When Cu substituting for Si in Sc5Si3 (P63/mcm) (1 in 12) is calculated with PET-OMat-S (machine-learned potential), the energy of substitution is 1.9 eV. We ran HSE06 on a Zn-on-Ge substitution (Zn_Ge) (site 1 of 2) in titanium germanide (Ti2Ge) (P31m, no. 157) (1 of 9 replaced) and found that its energy of substitution is 2.4 eV. When a Ge-on-Al substitution (Ge_Al) (9-fold site) in Ti6Rh7Al16 intermetallic (Fm-3m, no. 225) (1 of 16 replaced) is calculated with rev-vdW-DF2 (remark: doubtful: it includes the strain energy of another functional's geometry), the energy of substitution is 0.2 eV. We ran PBEsol on Co substituting for Ir (site 2 of 3) in La4Ir3Ga (Pmm2) (1 in 12) and found that its energy of substitution is 1.3 eV. We ran r²SCAN on a Nb-on-vanadium substitution (Nb_V) in Sc2VNi9 intermetallic (P4/mmm, no. 123) (1 of 4 replaced) and found that its energy of substitution is -0.2 eV. We ran PET-OMat-S (machine-learned potential) on a N-on-S substitution (N_S) (next to 2 Mo and 1 Nb) in NbMo3S3Se5 (Cm, no. 8) (1 of 6 replaced) (remark: doubtful: it includes the strain energy of another functional's geometry) and found that its energy of substitution is 1.4 eV. We ran r²SCAN+rVV10 on substitutional Sn (Sn_Pt) in fcc Pt (1 of 27 replaced) (remark: doubtful) and found that its energy of substitution is -1.5 eV. We ran HSE06 on a Zn-on-Ga substitution (Zn_Ga) in Ca6MgGa intermetallic (C2/m, no. 12) (1 of 4 replaced) and found that its energy of substitution is 0.7 eV.